First-principles data

At the HSE06 level, Pd5Zn (space group Cmmm) shows a volume of 14.7 Å³/atom.
At the EAM (force field) level, Co2NiAl (space group P4/mmm) (at 3 GPa) (remark: doubtful: it relaxed to a cell whose proportions differ from the given one's by over 8%; without LO-TO splitting) shows a highest Γ-point phonon frequency of 345 cm⁻¹.
According to HSE06, InAl2B2N5 (space group Imm2) ([001] axis strained by +3%, remaining dimensions unchanged) has a calculated E_g of 3.20 eV.
At the LDA level, ordered Hf0.5Zr0.5O2 (space group Cmmm) shows a volume of 12.2 Å³/atom.